Computed values

Task: estimate the r2SCAN+rVV10 result for PS$_4$Sr (space group #2).
Answer: avg. on-site spring constant k of Sr 59 N/m, avg. on-site spring constant k of P 385 N/m and avg. on-site spring constant k of S 151 N/m

Task: estimate the r²SCAN result for strontium orthoplumbate (space group #55).
Answer: avg. on-site spring constant k of Sr 134 N/m, avg. on-site spring constant k of Pb 299 N/m and avg. on-site spring constant k of O 126 N/m